HSE06 predicts that Al4Pd2Sc3 (space group P-6) has a density of states within about 0.2 eV of the Fermi level of 0.250 states/eV per atom.
r2SCAN+D3(BJ) predicts that NbS3 (space group Cmcm) has a density of states within about 0.2 eV of the Fermi level of 0.247 states/eV per atom.
rMS-RPBEl predicts that FeGaY (space group P4/nmm) (under biaxial strain of +1% in the (110) plane) has a density of states within about 0.2 eV of the Fermi level of 0.601 states/eV per atom, an energy relative to the unstrained cell of 1.969 meV/atom and a mean in-plane stress, positive in tension of 1.793 GPa.
PBEsol gives TaZn (space group P4/nmm) a density of states within about 0.2 eV of the Fermi level of 0.862 states/eV per atom and a mean Fermi velocity of 4.167 10⁵ m/s.
rMS-RPBEl gives Cd5Sc4Ti (space group P4/mmm) a density of states within about 0.2 eV of the Fermi level of 0.791 states/eV per atom, a spin polarisation near the Fermi level of 2.38 % and a largest spin moment on one atom of 0.926 μB.
r2SCAN predicts that Co3MoRu6 (space group P3m1) has a density of states within about 0.2 eV of the Fermi level of 0.874 states/eV per atom, a spin polarisation near the Fermi level of -21.79 % and a largest spin moment on one atom of 1.940 μB.
TASK predicts that RuSe4 (space group C2/m) has a density of states within about 0.2 eV of the Fermi level of 0.241 states/eV per atom.
AM05 predicts that molybdenum mononitride (MoN) (space group P6_3/mmc) has a density of states within about 0.2 eV of the Fermi level of 0.393 states/eV per atom.